DFT results

1T-tin disulfide, atomically thin sheet, 3-layer slab by DFT (LDA) => ionization potential 6.8 eV; vs experiment: SnS2 (P-3m1): ionisation energy = 6.44 eV (single crystal, 300 K, slight surface contamination, possible band bending, XPS)
MoWTe4 (space group C2/m), sheet, 2 layers by PBE0@PBE => ionization potential 5.2 eV